DFT results

We ran PBEsol on r2SCAN+rVV10 geometries on an m-HfO2 (-111) slab in vacuum (P21/c, 6 cation layers) (with 2 H2O taken up on each face, doped with 2 N for O and 1 O vacancy per 44 Å² cell, dopants in the middle layers) (remark: not checked against measurements) and found that its E_sol (NH3 in, H2O out) is 2.988 eV per N. We ran r2SCAN+rVV10 on a free-standing (010) film of 6 cation layers cut from polar orthorhombic (Pca21) Hf0.5Zr0.5O2 (polar axis c, Hf and Zr in alternate planes, 2×1 cell, bare, doped with 2 N for O and 1 O vacancy per 53 Å² cell, dopants in the outermost cation layer) (remark: not checked against measurements) and found that its E_sol (NH3 in, H2O out) is 2.702 eV per N and its vacuum-level step change ΔΔE_vac (doped minus undoped, dopant side minus opposite side) is -0.66 eV.